[DD-r2SCAN] 4H-SiC (P63mc), Be on Si's site next to P on Si's site, in its lowest form at each charge (remark: not checked against measurements): transition level above valence band (0/-1) = 0.96 eV, pressure coefficient of the transition level's height above the valence band (0/-1) = -5 meV/GPa, pressure coefficient of the transition level's depth below the conduction band (0/-1) = 8 meV/GPa
[r2SCAN+rVV10 with HSE06 band edges + a hydrogenic model with r2SCAN's band mass] rhombohedral Bi2Se3, Al(i) center (remark: a lower state may be missing; spin-orbit coupling matters here, and is left out; this method missed its lab check): transition level above valence band (+3/+2) = 0.80 eV, transition level below conduction band (+3/+2) = 0.01 eV, transition level above valence band (+2/+1) = 0.80 eV, transition level below conduction band (+2/+1) = 0.00 eV, transition level above valence band (+1/0) = 0.81 eV, transition level below conduction band (+1/0) = 0.00 eV